Calculated properties

Crystal	Space group	System	Theory	Remark	Result
BaSrCoWO6	No. 216	v(Sr)^{0}, supercell size: 40 atoms	r²SCAN	not the ground state	mean outward shift of the defect site's first shell of neighbours 0.084 Å; largest shift of a host atom 0.084 Å
Te4O9	No. 148	Mn(Te) (4-fold site), site fraction 1/8	DSH	-	computed widest gap near the Fermi level 3.345 eV; computed gap between filled and empty levels 3.345 eV; net spin moment of the cell 3 μB; largest spin moment on one atom 3.437 μB
Heusler TmAg2In	-	(110)-oriented surface, film 9.7 angstroms in thickness	GGA-PBEsol	-	surface energy 0.95 J/m²
In4P2AsSb	P3m1	-	PET-OMat-S+D3(BJ) (machine-learned potential)	-	elastic constant C44 6.03 GPa; Poisson's ratio (Hill average) 0.391; Vickers hardness (empirical estimate) 1.856 GPa; longitudinal speed of sound in a polycrystal 3.623 km/s; transverse speed of sound in a polycrystal 1.535 km/s; elastic Debye temperature 169.0 K
HfZrMoN3	No. 187	Ta(Zr) (site 1 of 2), site fraction 1/8	HSE06	doubtful: it includes the strain energy of another functional's geometry	substitution energy 0.94 eV
ZrIr2Co	C2/m	-	r²SCAN	-	lattice constant a 5.511 Å; lattice constant b 5.512 Å; lattice constant c 3.847 Å; density 15.19 g/cm³; mean distance to the nearest neighbour 2.738 Å; mean distance from Zr to its 12 nearest neighbours 2.744 Å
Ag2CuSn	Pmmn	(100) surface, 4.6 Å film	GGA-PBEsol	-	computed band gap 0.00 eV
Zr4CuN2	No. 11	v(Zr)^{0} (3-fold site), supercell size: 28 atoms	N12	-	density of states within about 0.4 eV of the Fermi level 0.599 states/eV per atom
YIrO4	No. 14	(001)-oriented surface, film 3.6 angstroms in thickness	GGA-PBEsol	-	electron affinity 4.60 eV
HfZr3N2	No. 65	H(i)^{0}, 24-atom supercell, referenced to the pure elements	SevenNet-l3i5 (machine-learned potential)	-	defect formation energy -0.46 eV
SrCuAsF	P4/nmm	(100) surface, 10.2 Å film	HSE06	-	density of states within about 0.2 eV of the Fermi level 0.152 states/eV per atom
RuFeSi	No. 63	-	OFR2	-	density of states within about 0.2 eV of the Fermi level 0.776 states/eV per atom; spin polarisation near the Fermi level -18.08 %; largest spin moment on one atom 1.990 μB